Calculated properties

At the ωB97M(2)//PBE0-D3(BJ) level, the gas-phase reaction Ti(OMe)3(OEt) → TiH(OMe)3 + MeCHO (remark: not checked against measurements; the saddle lies below the separated products) shows a one-step enthalpic barrier at 298 K of 203.2 kJ/mol.

According to PBE0-D3(BJ)//ωB97X-D3(BJ), H atom loss from gaseous O2CH to form CO2 (parent molecule: the neutral radical of the formato ligand) (remark: not checked against measurements) has a bond strength (BDE, 0 K) of -0.45 eV.

According to transition-state theory on rev-vdW-DF2//r2SCAN+rVV10, butylsilane adsorbed on a-Al2O3 (7.2 OH/nm²) (surface cell area 1.11 nm²) (remark: not checked against measurements; includes a surface proton's move; one patch of a glass that a learned potential made; the slab has a lower form) has a molecular desorption activation energy from the local Arrhenius slope at 250 °C of 0.55 eV, a log10(k_des/s⁻¹) for molecular desorption at 150 °C of 11.1 and a log10(k_des/s⁻¹) for molecular desorption at 250 °C of 12.4.

At the r2SCAN+rVV10 level, polar orthorhombic (Pca21) Hf0.5Zr0.5O2 with Ge on 6.25% of the cation sites ((111) film at -1% biaxial strain, one quasi-random Hf15Zr15Ge2O64 cell) shows an effective CN of Ge of 5.5, a mean bond distance of Ge to its bonded neighbours of 1.911 Å, an effective CN of Hf of 6.5, a mean bond distance of Hf to its bonded neighbours of 2.114 Å, an effective CN of Zr of 6.6 and a mean bond distance of Zr to its bonded neighbours of 2.131 Å.

At the LDA level, TiO2 in the rutile structure with Gd on 1 of the Ti sites and F on 1 of the O sites in 8 formula units (most stable of the configurations considered, sp. gr. P1, a ≤ b (ideal rutile axes), single domain at 0 K, cell fixed at its stress-free shape and volume) (remark: the same calculation in r2SCAN+rVV10 missed its lab check; the cell is polar, so this may be a frozen ferroelectric's response; undoped rutile TiO2 comes out much too soft) shows a smallest eigenvalue of the static dielectric tensor of 49.3, a middle eigenvalue of ε_static of 63.2 and a static dielectric constant εs (largest principal component) of 83.4.

At the r2SCAN+rVV10 level, the P21/c monoclinic phase of HfO2 with Y dopants at 6.25% of cation sites and charge-neutralizing O vacancies at 1.56% of sites (epitaxially strained to the (111) plane of the polar phase at +3% biaxial strain, in its own lowest-energy orientation, single Hf30Y2O63 SQS) shows an effective CN of Y of 6.3, a mean bond distance of Y to its bonded neighbours of 2.242 Å, an effective CN of Hf of 6.6, a mean bond distance of Hf to its bonded neighbours of 2.127 Å, an effective CN of O of 3.4 and a mean bond distance of O to its bonded neighbours of 2.130 Å.

At the r2SCAN+rVV10 level, a supported Mn_4 cluster on a graphene sheet (unreacted with the surface) (remark: this method missed its lab check) shows an energy of the heaped or upright form less the flat-lying form of -0.46 eV.

At the harmonic transition-state theory on r2SCAN+rVV10//rev-vdW-DF2 level, the reaction Ir(MeCp)(chd)* + O* → Ir(MeCp)* + cyclo[CH(O)CHCH2CH2CHCH]* on Ir(211) (chd: 1,3-cyclohexadiene) (remark: the same calculation in rev-vdW-DF2 missed its lab check on barriers; a much lower path may exist; only an estimate, as no saddle converged) shows a log10 of the forward rate constant in site⁻¹ s⁻¹ at 200 °C and unit coverages of -18.7, a log10 of the forward rate constant in site⁻¹ s⁻¹ at 300 °C and unit coverages of -13.1, a log10 of the forward rate constant in site⁻¹ s⁻¹ at 400 °C and unit coverages of -9.2 and a log10 of the reverse rate constant in s⁻¹ at 300 °C, per site at unit coverages of -12.3.

At the r2SCAN level, an N atom (bonded to 6 Ti at 2.04 to 2.10 Å; 3.0 Å from the defect's centre; 1.1 Å into the electrode from the electrode's outer plane that the polarization points towards) at O on N's site (1.1 Å into the electrode from the electrode's outer plane that the polarization points towards) in a stack of orthorhombic Hf0.5Zr0.5O2 between TiN(111) electrodes with 5.6 more O per nm² (remark: one small model of the interface; the oxide has a head-to-head domain wall) shows a ground-state QTAIM charge of N of -1.93 e.

At the r2SCAN molecular dynamics level, one impact of a neutral 25 eV Ar atom on HfO2(-111) (monoclinic, fluorinated, 18.3 F/nm²) (incident along the normal, aimed at a point 0.1 Å from the middle of the widest gap between the top atoms, on a line that passes 1.73 Å from F 1.0 Å above the top and 1.85 Å from F 0.3 Å above the top, slab at 0 K, depths below the host's highest atom, negative above it) (remark: one trajectory, not a mean) shows a nearest-neighbor distance dNN of the projectile at 39 fs of 2.09 Å, a nearest-neighbor distance dNN of the projectile at 48.8 fs of 1.94 Å, a nearest-neighbor distance dNN of the projectile at 59.2 fs of 2.39 Å, a nearest-neighbor distance dNN of the projectile at 69.4 fs of 2.95 Å, a nearest-neighbor distance dNN of the projectile at 79.7 fs of 3.36 Å and a nearest-neighbor distance dNN of the projectile at 90 fs of 3.75 Å.

At the PBEsol level, Gd-doped wurtzite GaN with Gd on 41.7% of cation sites (fully relaxed, one Ga28Gd20N48 SQS, lowest unconstrained polarization switching pathway found for 48 f.u.) (remark: not checked against measurements) shows a barrier height for polarization switching of 43.2 meV per formula unit.

According to TASK, H interstitial near the m-ZrO2(001)/a-SiO2 interface (depth of 0.9 Å in amorphous SiO2 from interface 1, 1 O neighbor(s) in charge state +1, 1 Si neighbor(s) in charge state -1) (remark: one site in one model; a metastable level in HSE06; includes a wider rearrangement of the stack; the H stays a proton, with its electrons on the stack's own atoms; the same calculation in HSE06 missed its lab check) has a (0/-1) charge transition level above the VBM of monoclinic ZrO2 of 1.93 eV.

According to HSE06 ΔSCF, an O atom (bonded to 2 Hf at 1.90 to 1.94 Å with an angle of 159°; 1.0 Å into the amorphous HfO2 from the SiO2/HfO2 interface nearest the channel's lower face) in a stack of dielectric stack of HfO2 on nitrided SiO2 on the (001) surface of silicon (remark: atoms' shifts narrowly missed their lab check; one small model of the interface; includes this model's interface dipole) has an O 1s CLS (ref. mean BE inside a-SiO2 on the upper channel surface) of -1.62 eV.

According to r2SCAN, an O atom (bonded to 1 In and 2 Ga; to 2 In and 2 Ga without the defect; 3.23 Å from the defect) at an O vacancy holding two H (charge +2; as one H on metal and a hydroxyl; the missing O was bonded to 3 Ga; nearest metals Ga at 1.6 Å, Ga at 2.1 Å, Ga at 2.7 Å, Ga at 2.9 Å and In at 3.4 Å) in amorphous InGaZnO4 (cooled at 3 K/ps) (remark: not checked against measurements; a learned potential made the glass; includes a lasting rearrangement of the glass; without the cell's charged background, about 0.2 eV higher per unit of positive charge; with the core hole its sign may differ) has an O 1s XPS binding energy shift (initial-state approximation) referenced to the mean of all O sites in the defect-free film of 0.63 eV and an initial-state O 1s core-level shift (CLS) from the same atom's binding energy in the pristine structure of -0.09 eV.

According to PBEsol on HSE06 geometries, the (Vac_Si + Vac_O) complex in sinoite (disilicon dinitride oxide) (charge -3, spin 1/2, about C1 symmetry, nucleus: Si with 3 N at 1.74 to 1.76 Å, with the most spin) (remark: the isotropic part lacks core polarization) has a ²⁹Si Fermi contact term of -1065 MHz and a silicon-29 dipolar hyperfine coupling constant (A∥ − A_iso)/2 of -57.2 MHz.

According to r2SCAN+rVV10, an inhibitor layer of butylamine (bound by BuNH2 → C4H10N* + ½ H2) on bare Cu(111) (1.48 nm² cell, 0.7 molecules per nm²) has a covered area fraction (van der Waals spheres) of 0.20, a D_max of the openings in the layer of 8.7 Å and an average adsorbate height above the surface (to the top atom of each molecule) of 5.0 Å.

According to ωB97M-V//r2SCAN+rVV10, the reaction [C4H10O3P]* + Ru(chd)(CO)3 → [C4H10O3P]Ru(chd)(CO)2* + CO (Ru(chd)(CO)3 = tricarbonyl(1,3-cyclohexadiene)ruthenium) at a full inhibitor layer of butylphosphonic acid (bound by BuPO3H2 + OH* → PC4H10O3* + H2O; 3.4 per nm²) on amorphous SiO2 with 4.1 OH per nm² (1.45 nm² cell) (remark: not checked against measurements; one patch of a glass that a learned potential made; the slab has a lower form) has a reaction energy to the adsorbed products, relative to the separated reactants of 0.33 eV and a reaction energy from the separated reactants to the separated products of 0.55 eV.

According to RPBE//rev-vdW-DF2, the reaction SiCl(CH3)3* → SiCl(CH3)2* + CH3* on Co(0001) (remark: not checked against measurements) has a reaction energy with each species adsorbed separately of 0.12 eV.

According to r2SCAN, an In atom (bonded to 6 O; 3.46 Å from the defect) at an O vacancy (charge 0; the missing O was bonded to 1 In and 2 Ga; nearest metals Ga at 1.6 Å, In at 1.7 Å, Ga at 2.4 Å, Zn at 2.6 Å and In at 3.4 Å) in In-Ga-Zn oxide (amorphous, 3:1:1 metal atomic ratio) (remark: not checked against measurements; a learned potential made the glass; with the core hole its sign may differ) has an In 1s XPS binding energy shift (initial-state approximation) referenced to the mean of all In sites in the defect-free film of -0.08 eV and an initial-state In 1s core-level shift (CLS) from the same atom's binding energy in the pristine structure of -0.01 eV.

According to a mean-field microkinetic model on RPBE//rev-vdW-DF2 (worse than guessing on published processes), thermal Rh ALD (precursor: Rh(COD)Cp, reactant: O2, substrate: Rh(111)) (doses: 10 Pa for 2 s then 100 Pa for 10 s, with 5 s purges, cod: 1,5-cyclooctadiene) (remark: this model missed its lab check; the model has no sink for the precursor's carbon, so any that stays limits growth; etching; that may be false, as this functional puts deposition too far uphill; the outcome rests on a by-product's vapour pressure, which is very unsure; etching may be this functional's error) has a net number of Rh atoms deposited per unit area per cycle at 400 °C of -1.5 atoms/nm².

At the optB88-vdW//rev-vdW-DF2 level, the reaction CH3C(C)NC* → CH3CC* + CN* on Ni(111) (remark: not checked against measurements) shows a reaction energy with each species adsorbed separately of 0.11 eV.

According to LAK, the O site occupied by C in a stack of amorphous HfO2 between two W(110) contacts with an extra 6.2 O per nm² (d = 1.0 Å from the electrode's outermost plane, interface 1, 1 Hf + 2 W coordination, 8.8×10¹³ cm^-2) (remark: one site in one model) has a defect-to-electrode electron transfer (Bader charge analysis) of -0.54 and a Bader partial charge of C of -1.72 e.

According to r2SCAN+rVV10, the polar Pca2₁ phase of Hf0.5Zr0.5O2 doped with N on 6.25% of anion sites and compensated by vacancies on 3.12% of O sites (all stresses relaxed to zero, one SQS model Hf16Zr16O58N4, homogeneous (not domain-wall) switching with polar and spacer layers swapped) (remark: not checked against measurements) has a barrier height for polarization switching of 46.9 meV per formula unit, an energy of the switched state relative to the initial state, with the dopant sites unchanged of 40.2 meV per formula unit and a spontaneous polarization Ps (half the switched charge along c) of 45.4 μC/cm2.

At the r2SCAN+rVV10 level, Sb-doped wurtzite GaN with Sb on 25% of cation sites (σ = 0, single SQS configuration, Ga36Sb12N48) (remark: this method missed its lab check) shows an ε∞ perpendicular to c of 8.05 and an out-of-plane optical dielectric constant (parallel to c) of 8.50.

According to ωB97M-V//r2SCAN+rVV10, the reaction O-H* + ZnMe2 → O-ZnMe* + CH4 (first ligand exchange) on hydroxylated bixbyite In2O3(111), with 3.4 bridging OH per nm² (1.78 nm² cell) (remark: not checked against measurements) has an adsorption energy before reaction, E(adsorbed) − E(separated) of -1.02 eV, a reaction energy from separated reactants to separated products of -0.62 eV, a best-site reaction energy including product desorption, from separated reactants to separated products (best of the sites found) of -1.34 eV, a reaction energy to the adsorbed product state, referenced to the separated reactants, before desorption of -0.91 eV and a product desorption energy of 0.29 eV.

At the HSE06 on r2SCAN geometries level, an In atom (bonded to 5 O; 3.41 Å from the defect) at an O vacancy (charge 0; the missing O was bonded to 4 In; nearest metals In at 1.9 Å, In at 2.1 Å, In at 2.3 Å, In at 2.3 Å and In at 3.4 Å) in amorphous In-Ga-Zn oxide (In:Ga:Zn = 10:1:1) (remark: such values missed their lab check, which had only other elements; a learned potential made the glass; the sign means little, as η is near 1) shows a C_Q(¹¹⁵In) of 176 MHz.

At the r2SCAN with HSE06 band edges level, N_O in alpha-beryllium oxide (best-case growth conditions for incorporation, μ_N = -1.03 eV and μ_O = -4.62 eV with the elemental standard states as zero) (remark: not checked against measurements) shows a defect formation energy of the +2 charge state for EF at the valence band edge of 0.46 eV, a defect formation energy of the +1 charge state for EF at the valence band edge of 1.33 eV, a defect formation energy of the 0 charge state for EF at the valence band edge of 2.76 eV, a defect formation energy of the -1 charge state for EF at the valence band edge of 5.60 eV and a midgap formation energy of 0.82 eV.

According to r2SCAN+rVV10, polar o-ZrO2 with 25% of the cations replaced by Ti (σ = 0, single SQS configuration, Zr24Ti8O64) has a volumetric mass density of 5.607 g/cm3 and an effective polar vibrational mode frequency of 262 cm⁻¹.

At the r2SCAN+rVV10//rev-vdW-DF2 level, the reaction Al(N(CH3)2)2* + ScCl3* → Al(N(CH3)2)2Cl* + ScCl2* on Al/Sc-terminated Al3Sc(111) (remark: this method puts whole depositions too far uphill) shows a reaction energy with each species adsorbed separately of 0.56 eV.

At the r2SCAN+rVV10//rev-vdW-DF2 level, the reaction N2* → 2 N* on Mo(110) precovered with 23.2 B per nm² (1.12 nm² cell) (remark: not checked against measurements) shows a reaction energy with each species adsorbed separately of -2.36 eV.

According to r2SCAN, Pt_i in β-silicon nitride (M_tot = 1 μ_B at q = -1, M_tot = 0 μ_B at q = -2) (remark: one charge is never the lowest (negative U); such values missed their lab check) has a lattice relaxation energy in charge state -1, starting from the relaxed structure of charge state -2 of 0.82 eV, a Huang–Rhys factor on the q = -1 potential energy surface, starting from the q = -2 structure of 14, an energy of the effective phonon mode at charge -1, 1D configuration coordinate for the -1/-2 transition of 51 meV, a lattice relaxation energy in charge state -2, starting from the relaxed structure of charge state -1 of 0.88 eV, a Huang–Rhys factor on the q = -2 potential energy surface, starting from the q = -1 structure of 14 and an energy of the effective phonon mode at charge -2, 1D configuration coordinate for the -1/-2 transition of 55 meV.

According to r2SCAN-D4//ωB97X-D3(BJ), the gas-phase dissociative ionization e⁻ + GeMe2(NH2) → GeMe2 + NH2⁺ + 2 e⁻ (remark: not checked against measurements; a structure keeps a stray imaginary mode) has a thermochemical reaction threshold ΔE(0 K) of 13.67 eV.